Simulation summary

Task: estimate the r2SCAN result for Sr2PdPtGe6 (Amm2).
Answer: density of states within about 0.2 eV of the Fermi level 0.332 states/eV per atom